{"formula": "AgCuAl2O4", "sg": "P-6m2", "case": "-2.4% biaxial strain parallel to (0001)", "xc": "PBEsol", "static permittivity": 10.4}
{"formula": "LaAuOS", "sg": "Cmme", "xc": "PBEsol", "remark": "doubtful", "static permittivity": 20.9}
{"formula": "Na3H2F", "sg": "I4/mmm", "xc": "PBEsol", "static permittivity": 7.8}
{"formula": "CuAgGa2Br8", "sg": "C2", "xc": "r2SCAN+D4", "static permittivity": 5.3}